DFT results

## interstitial hydrogen in amorphous indium gallium zinc oxide (In:Ga:Zn = 2:2:1), independent structural model 4 with 168 atoms
HSE06 (relaxed in HSE06) results
remark: a learned potential made the glass; the activation energy is too high, to judge by measurements
long-range diffusion barrier relative to the most stable site, q = +1: 1.27 eV

## bare Mo(110), reaction MoCl5 → MoCl4* + Cl* at a full inhibitor layer of isopropanol (bound by iPrOH → C3H7O* + ½ H2; 3.9 per nm²), 1.54 nm² cell, gas at 10 Pa
transition-state theory on rev-vdW-DF2//r²SCAN+rVV10 results
remark: not checked against measurements; other bonds change too; the inhibitors move aside, over an unknown barrier; with estimated vibrations
log10 of the reverse rate constant in s⁻¹ at 400 °C: 11.7
log10 of the one-way (forward) rate per site in s⁻¹ at 400 °C, with no reverse reaction: 4.1

## a-InGaZnO (In:Ga:Zn = 3:1:2), O atom (bonded to 4 In; 2.64 Å from the defect) at interstitial H (charge -1; as H on metal; nearest metals In at 1.8 Å, In at 2.0 Å, In at 2.8 Å, In at 3.0 Å and In at 3.4 Å)
r2SCAN results
remark: not checked against measurements; a learned potential made the glass; usually not the lowest form at this charge; includes a lasting rearrangement of the glass; without the cell's charged background, about 0.2 eV higher per unit of positive charge; with the core hole its sign may differ
O 1s XPS binding energy shift (initial-state approximation) referenced to the mean of all O sites in the defect-free film: -0.01 eV
initial-state ΔBE(O 1s) vs. the same atom without the defect: 0.07 eV

## amorphous In-Zn-O with In:Zn = 1:3, O atom (of those within 4 Å) whose 1s level changes most at an O vacancy (charge +2)
r2SCAN results
remark: such values missed their lab check; a learned potential made the glass; some sites include a lasting rearrangement of the glass
size of the quadrupole coupling C_Q of ¹⁷O (mean over the 3 sites where it's bonded to 4 Zn): 3.36 MHz